Simulation summary

When GaMe3 adsorbed on amorphous SiO2 with 4.1 OH per nm² (coverage 0.69 per nm², intact) is calculated with r2SCAN+rVV10 (remark: one small patch, and a learned potential made the glass; the surface is metastable, as it has a lower form), the surface distortion energy is 0.18 eV, the molecular deformation energy on adsorption is 0.13 eV, the interaction energy of adsorbate and substrate frozen in their adsorbed geometries is -1.11 eV and the E_ads,nl (nonlocal dispersion part of the adsorption energy) is -0.32 eV.
We ran r2SCAN+rVV10 on O₃ adsorbed at the bare (-111) face of monoclinic HfO₂ (undissociated, 0.76 molecules/nm²) and found that its surface distortion energy is 1.72 eV, its molecular deformation energy on adsorption is 0.39 eV, its interaction energy of adsorbate and substrate frozen in their adsorbed geometries is -3.42 eV, its E_ads,nl (nonlocal dispersion part of the adsorption energy) is -0.26 eV, its change in zero-point vibrational energy on adsorption is 0.04 eV and its highest adsorbate harmonic frequency is 1109 1/cm.
When NH₂ on Ru(0001)-(1×1)-H with H in fcc hollow sites (undissociated, 0.99 molecules/nm²) is calculated with r2SCAN+rVV10 (remark: at best metastable, as a reacted form is lower in r2SCAN+rVV10; a bond of the surface opens), the surface distortion energy is 1.04 eV, the molecular deformation energy on adsorption is 0.03 eV, the interaction energy of adsorbate and substrate frozen in their adsorbed geometries is -3.14 eV, the E_ads,nl (nonlocal dispersion part of the adsorption energy) is -0.18 eV, the change in zero-point vibrational energy on adsorption is 0.21 eV and the highest adsorbate harmonic frequency is 3517 1/cm.
When NF3 adsorbed on amorphous Al2O3 with 7.2 OH per nm² (coverage 0.90 per nm², intact) is calculated with r2SCAN+rVV10 (remark: one small patch, and a learned potential made the glass; the surface is metastable, as it has a lower form), the surface distortion energy is 0.04 eV, the molecular deformation energy on adsorption is 0.01 eV, the interaction energy of adsorbate and substrate frozen in their adsorbed geometries is -0.45 eV, the E_ads,nl (nonlocal dispersion part of the adsorption energy) is -0.19 eV, the change in zero-point vibrational energy on adsorption is 0.04 eV and the highest adsorbate harmonic frequency is 1072 1/cm.
We ran r2SCAN+rVV10 on SiH2I2 adsorbed on bare β-Ga2O3(010) (coverage 0.73 per nm², intact) (remark: partly dissociated, with a bond stretched by over 18%; the surface is metastable, as it has a lower form; at best metastable, as a reacted form is lower in r2SCAN+rVV10) and found that its surface distortion energy is 1.84 eV, its molecular deformation energy on adsorption is 3.11 eV, its interaction energy of adsorbate and substrate frozen in their adsorbed geometries is -6.93 eV, its E_ads,nl (nonlocal dispersion part of the adsorption energy) is -0.51 eV, its change in zero-point vibrational energy on adsorption is 0.05 eV and its highest adsorbate harmonic frequency is 2341 1/cm.
We ran r2SCAN+rVV10 on Rh(acac)3/Cu(111) (bare surface) (undissociated, 0.67 molecules/nm²) and found that its surface distortion energy is 0.02 eV, its molecular deformation energy on adsorption is 0.56 eV, its interaction energy of adsorbate and substrate frozen in their adsorbed geometries is -1.51 eV and its E_ads,nl (nonlocal dispersion part of the adsorption energy) is -1.04 eV.
We ran r2SCAN+rVV10 on SiHCl₃ adsorbate on a hydroxylated monoclinic ZrO₂(-111) surface with a bridging OH coverage of 4.5 per nm² (undissociated, 0.75 molecules/nm²) (remark: at best metastable, as a reacted form is lower in r2SCAN+rVV10; a bond of the surface opens) and found that its surface distortion energy is 1.84 eV, its molecular deformation energy on adsorption is 3.41 eV, its interaction energy of adsorbate and substrate frozen in their adsorbed geometries is -7.41 eV, its E_ads,nl (nonlocal dispersion part of the adsorption energy) is -0.46 eV, its change in zero-point vibrational energy on adsorption is 0.05 eV and its highest adsorbate harmonic frequency is 2049 1/cm.
We ran r2SCAN+rVV10 on ClF3 adsorbed on Si(100)-(2×1), with one F on each dimer atom (coverage 0.85 per nm², intact) (remark: at best metastable, as a reacted form is lower in r2SCAN+rVV10) and found that its surface distortion energy is 0.03 eV, its molecular deformation energy on adsorption is 0.07 eV, its interaction energy of adsorbate and substrate frozen in their adsorbed geometries is -0.66 eV, its E_ads,nl (nonlocal dispersion part of the adsorption energy) is -0.21 eV, its change in zero-point vibrational energy on adsorption is 0.02 eV and its highest adsorbate harmonic frequency is 757 1/cm.